{"compound": "phosphosilicate glass (PSG) with P:Si = 1:8 (Si32P4O74 model)", "system": "reaction P-O + H2 → P-H + H-O of one molecule with one P-O bond, at one 1.55 Å bond picked for a low transition state, with the attacked P bonded to 4 O, and the leaving O to 1 P and 1 Si at an angle of 147° to the bond, with the molecule beside it, before it reacts", "method": "r2SCAN+rVV10", "remark": "the glass is a bond-switching model", "q_Bader(attacked P) [e]": 3.77, "partial charge (Bader) on the leaving O [e]": -1.60, "Bader charge of the molecule-derived attacking H [e]": -0.06, "Bader charge of the transferred hydrogen [e]": 0.06}
{"compound": "amorphous Si28B6P4O75 (BPSG, 3 B : 2 P : 14 Si)", "system": "reaction P-O + NH3 → P-NH2 + H-O of one molecule with one P-O bond, at one 1.57 Å bond picked as typical, with the attacked P bonded to 4 O, and the leaving O to 1 P and 1 Si at an angle of 138° to the bond, in the product", "method": "r2SCAN+rVV10", "remark": "the glass is a bond-switching model", "q_Bader(attacked P) [e]": 3.71, "partial charge (Bader) on the leaving O [e]": -1.51, "Bader effective charge of the N atom originating from the molecule [e]": -1.69, "Bader charge of the transferred hydrogen [e]": 0.68}